{"compound": "aqueous conversion of [FeCl3(H2O)2]⁻ (trigonal bipyramidal, quintet) to [FeCl3(H2O)]⁻ (tetrahedral, quintet)", "system": "balanced by liquid water", "method": "r²SCAN-D4/SMD//B3LYP-D4 with no outer waters", "remark": "not checked against measurements", "ΔG°(25 °C) [kJ mol⁻¹]": -5.9}
{"compound": "aqueous conversion of [Ga(H3SiO4)(OH)(H2O)4]⁺ (octahedral, singlet, ligand bound by 1 O, protonated at O ×3) to [Ga(H3SiO4)(OH)(H2O)3]⁺ (trigonal bipyramidal, singlet, ligand bound by 1 O, protonated at O ×3)", "system": "balanced by liquid water; ligand, in any protonation state: silicate", "method": "PBE0-D3(BJ)/SMD//B3LYP-D4 with no outer waters", "remark": "not checked against measurements", "ΔG°(25 °C) [kJ mol⁻¹]": 3.4}